Simulation summary

According to r²SCAN+rVV10, a surface Mo atom (bonded to 10 Mo, and to 2 C of the adsorbate; 0.1 Å below the adsorbate-free surface's top heavy atom) beside intact adsorbed Cr(CO)6 on bare Mo(110) surface (areal coverage of 0.89 per square nanometer) has a smallest bonded Mo–Mo distance of 2.65 Å, an upper end of the Mo–Mo bond-length range of 3.21 Å, a shortest Mo(surface)–C(adsorbate) bond length of 2.13 Å and a length of the longest molybdenum–carbon bond to the adsorbed species of 2.14 Å.